First-principles data

Within HSE06+BSE, TaAlBa2O6 (Fm-3m) (under 4 GPa pressure) is found to have a binding energy of the lowest direct exciton of 0.746 eV and a refractive index at 589 nm with excitons of 2.204.